Computed values

RPBE-D3//r²SCAN+rVV10 gives HNMe2 adsorbed on bare amorphous InGaZnO4 (not dissociated, surface concentration 0.86E14 cm-2) (remark: not checked against measurements; one small patch, and a learned potential made the glass) an adsorption energy (negative if bound) of -1.78 eV.